{"formula": "W5CoRu5Pt", "sg": "Imm2", "case": "fixed Nb5CoRu5Pt cell", "xc": "r²SCAN+rVV10", "electronic density of states near the Fermi level (within about 0.4 eV) [states/eV per atom]": 0.838, "degree of spin polarisation around E_F [%]": 1.21, "largest on-site spin moment [μB]": 1.804}